Interstitial lithium at the 90° Shockley partial with an phosphorus core in indium phosphide (InP) in F-43m (Burgers vector 1/6⟨112⟩, line along ⟨110⟩, glide plane (111), core structure: glide set, with the double-period reconstruction, one defect per 16.7 Å of line) was studied in DFT-r2SCAN, where its distance from Li to its nearest atom (in the bulk, charge +1) equals 2.54 Å and its Löwdin charge of Li (in the bulk, charge +1) equals 0.75 e.
Interstitial Li at the Si core of the basal 90° Shockley partial in SiC in P63mc (4H polytype, Burgers vector 1/3⟨1-100⟩, line along ⟨11-20⟩, glide plane (0001), core structure: glide set, with the single-period reconstruction, one defect per 12.3 Å of line) was studied in DFT-r2SCAN, where its distance from Li to its nearest atom (at the core, charge +1) equals 2.03 Å, its Löwdin charge of Li (at the core, charge +1) equals 0.78 e, its distance of its best site from the core's centre (charge +1) equals 2.5 Å and its excess Voronoi volume of its best site in the clean core (charge +1) equals 2.8 %.